DFT results

Compound & Space group & Functional & Result & experiment \\
\hline
tetragonal NaLi$_{3}$Au$_{2}$In$_{2}$ & P$\bar{4}$m2 & DFT (PBEsol) & crystal density 7.79 g/cc; total DOS at the Fermi energy 0.34 per eV per atom & - \\
monoclinic calcium metavanadate (CaV$_{2}$O$_{6}$) & C2/m & r2SCAN+rVV10 & crystal density 3.27 g/cc; signed distance to the hull of all other phases (positive above) -7 meV atom⁻¹; cohesive energy 6.08 eV atom⁻¹ & - \\
orthorhombic Cu(AsF$_{6}$)F & Imma & DFT (r2SCAN) & crystal density 3.58 g/cc; signed distance to the hull of all other phases (positive above) -15 meV atom⁻¹; cohesive energy 3.56 eV atom⁻¹ & - \\
hexagonal KSnBi & P6$_{3}$mc & r2SCAN+rVV10 & crystal density 5.38 g/cc; signed distance to the hull of all other phases (positive above) -23 meV atom⁻¹; cohesive energy 2.66 eV atom⁻¹ & - \\
tetragonal BaCdIn$_{2}$Pb & I4mm & DFT (r2SCAN) & crystal density 7.34 g/cc; signed distance to the hull of all other phases (positive above) 29 meV atom⁻¹; cohesive energy 2.58 eV atom⁻¹; total DOS at the Fermi energy 0.25 per eV per atom & - \\
Ba(N3)Cl & P21/m & DFT (r2SCAN) & crystal density 3.67 g/cc; signed distance to the hull of all other phases (positive above) 17 meV atom⁻¹; cohesive energy 4.62 eV atom⁻¹ & - \\
cubic palladium diantimonide (PdSb$_{2}$) & Fm$\bar{3}$m & DFT (PBEsol) & crystal density 8.33 g/cc; total DOS at the Fermi energy 0.30 per eV per atom & PdSb2 (pyrite, Pa-3): density 8.625 g/cm³ (298 K) \\
orthorhombic Li$_{4}$BaAl & Cmcm & DFT (r2SCAN) & crystal density 1.88 g/cc; signed distance to the hull of all other phases (positive above) 52 meV atom⁻¹; cohesive energy 2.03 eV atom⁻¹; total DOS at the Fermi energy 0.71 per eV per atom & - \\